InAl2As2Sb (space group Imm2), -0.8% uniaxial strain along [010] by HSE06 hybrid DFT → calculated Eg 1.42 eV
zinc-blende BP, under uniaxial strain of +3% in the [111] direction, other dimensions fixed by GW (G0W0 from PBE) → calculated Eg 1.89 eV [lab value: unstrained BP (zinc blende, F-43m): band gap = 2.0 eV]
GeC (space group P63/mmc) by HSE06@PBE → calculated Eg 0.96 eV
Ti9Nb (space group P-6m2), at 10 GPa by DFT-LDA → calculated Eg 0.00 eV [lab value: Nb0.1Ti0.9 (alloy) at ambient pressure: band gap = 0 eV (a metal, no gap)]